FeCo3Pd3 (Cm) / DFT (PBEsol) / magnetization M 1.30 Bohr magnetons per atom
KAgCrO3 (Cmcm) / PBE+U / magnetization M 0.00 Bohr magnetons per atom
FeF3 (iron(III) fluoride) (Pm-3m), spins parallel / DFT (PBEsol) / magnetization M 1.18 Bohr magnetons per atom
ReF6 (rhenium hexafluoride) (R-3) / DFT-LDA / magnetization M 0.14 Bohr magnetons per atom
MnFe2Pt (I-4m2) / DFT (PBEsol) (remark: not the ground state) / magnetization M 0.85 Bohr magnetons per atom
Na2CuBr4 (Cmmm) / r2SCAN meta-GGA / magnetization M 0.14 Bohr magnetons per atom
Mg2MoInO6 (R3), +2% biaxial strain in the (0001) plane, other dimensions held / SCAN / magnetization M 0.10 Bohr magnetons per atom
LaNi2S4 (I4_1/a), spins ferromagnetic / r2SCAN meta-GGA / magnetization M 0.14 Bohr magnetons per atom
SrAgCoF6 (Cc) / PBE+U / magnetization M 0.44 Bohr magnetons per atom
MgMn2Sn2O5 (Cm) / r2SCAN meta-GGA (remark: not the ground state) / magnetization M 1.00 Bohr magnetons per atom
TiTa2CrN4 (R3m) / DFT (PBEsol) / magnetization M 0.23 Bohr magnetons per atom
VFe3 (Pm-3m) / MS-B86bl (remark: doubtful) / magnetization M 1.19 Bohr magnetons per atom